Simulation summary

We ran B3PW91 on monoclinic Ba3Sr3ZrO8 (C2/m, #12) and found that its energy of mixing from Sr6ZrO8 and Ba6ZrO8 in the Fm-3m structure is 26.73 meV/atom.